Within rev-vdW-DF2, the reaction Ru(cyclo[C(CH(CH3)2)CHCHC(CH2)CHCH])* → Ru* + cyclo[C(CH(CH3)2)CHCHC(CH2)CHCH]* on Ru(0001) (remark: this method missed its lab check) is found to have an activation barrier from the adsorbed reactant of 0.33 eV.
Within RPBE//rev-vdW-DF2, the reaction Mo(PF2)(PF3)3* → Mo(PF3)3* + PF2* on Mo(110) is found to have an activation barrier from the adsorbed reactant of 0.77 eV.
Within rev-vdW-DF2, the reaction AlH2(acac)* → AlH(acac)* + H* on Ir(111) (acac: acetylacetonate) (remark: this method missed its lab check; a bond is so stretched that an adsorbate may be little more than its pieces) is found to have an activation barrier from the adsorbed reactant of 0.07 eV.
the reaction Al(hfac)(CH3)* → Al(hfac)* + CH3* on Rh(211) (hfac: hexafluoroacetylacetonate) was studied in r2SCAN+rVV10//rev-vdW-DF2 (remark: the same calculation in rev-vdW-DF2 missed its lab check; the slab's lower magnetic state isn't used), where its activation barrier from the adsorbed reactant equals 0.07 eV.